Formula & Symmetry & System & Theory & Remark & Result \\
\hline
rutile GeO$_2$ & P4$_2$/mnm & Ni at the Ge position, total magnetic moment 1 μB for q = -1 and 2 μB for q = -2 & DFT-r2SCAN & this method missed its lab check & (1−/2−) CTL above the VBM 1.76 eV; (1−/2−) CTL below the CBM 0.74 eV \\
vacuum-separated HfO$_2$ (001) slab containing 4 cation planes and constructed from the tetragonal structure (space group P42/nmc) & - & indices based on a 3.6 × 3.6 × 5.2 Å unit cell, F substituted for 2 O per 25 Å² on each face, 2 F per O removed & one-shot HSE06 on r²SCAN+rVV10 orbitals and geometries & not checked against measurements; the film left that phase as it relaxed, and what it became depends on the search; the k-mesh can miss a band edge & E$_{ea}$ averaged over the two sides 2.50 eV \\